First-principles data

[r2SCAN meta-GGA] Y2Rh2Au(100) (P4/mbm, #127), 7.1 Å film: mean distance to the nearest neighbour = 2.710 Å, distance between the film's outermost nuclei = 5.820 Å, shortest distance between two atoms = 2.642 Å
[r2SCAN meta-GGA] K2LaReN4(100) (I-4, #82), 15.2 Å film: mean distance to the nearest neighbour = 2.100 Å, distance between the film's outermost nuclei = 13.40 Å, shortest distance between two atoms = 1.793 Å
[r2SCAN meta-GGA] Sc2ZnAl(110) (P4/mmm, #123), 9.3 Å film: mean distance to the nearest neighbour = 2.871 Å, distance between the film's outermost nuclei = 7.356 Å, shortest distance between two atoms = 2.835 Å
[r2SCAN meta-GGA] ScTiIr (Pnma), (001) surface, 7.7 Å film: mean distance to the nearest neighbour = 2.520 Å, distance between the film's outermost nuclei = 6.529 Å, shortest distance between two atoms = 2.473 Å
[r2SCAN meta-GGA] Cu5Sn(100) (Cmmm, #65), 7.6 Å film: mean distance to the nearest neighbour = 2.492 Å, distance between the film's outermost nuclei = 6.294 Å, shortest distance between two atoms = 2.413 Å
[r2SCAN meta-GGA] ruthenium monoboride (RuB) (I41md, #109), (110) surface, 4.0 Å film: mean distance to the nearest neighbour = 2.074 Å, distance between the film's outermost nuclei = 2.656 Å, shortest distance between two atoms = 2.068 Å
[r2SCAN meta-GGA] Hf6MnZn5(001) (Immm, #71), 13.7 Å film: mean distance to the nearest neighbour = 2.751 Å, distance between the film's outermost nuclei = 12.14 Å, shortest distance between two atoms = 2.637 Å
[DFT (PBEsol)] stannite Cu2HgSiTe4(100) (I-42m, #121), 9.1 Å film: mean distance to the nearest neighbour = 2.615 Å, distance between the film's outermost nuclei = 9.179 Å, shortest distance between two atoms = 2.489 Å
[DFT (PBEsol)] MnPt2Ni9, slab cut parallel to the (0001) plane, about 12 Å thick ({111} on the underlying cubic axes), with Pd for the outermost Ni: mean distance to the nearest neighbour = 2.512 Å, height between the outermost atoms = 10.64 Å, distance from a replaced site to the nearest atom of the rest of the film = 2.532 Å
[HSE06 hybrid DFT] RbKNaSb(110) (F-43m, #216), 8.6 Å film: mean distance to the nearest neighbour = 3.345 Å, distance between the film's outermost nuclei = 9.025 Å, shortest distance between two atoms = 3.201 Å
[HSE06 hybrid DFT] Mn2Sn3O8(100) (C2/m, #12), 10.0 Å film: mean distance to the nearest neighbour = 2.022 Å, distance between the film's outermost nuclei = 8.156 Å, shortest distance between two atoms = 1.952 Å
[DFT (PBEsol)] MnNi3Ga2(10-10) (P-3m1, #164), 7.0 Å film: mean distance to the nearest neighbour = 2.397 Å, distance between the film's outermost nuclei = 5.735 Å, shortest distance between two atoms = 2.323 Å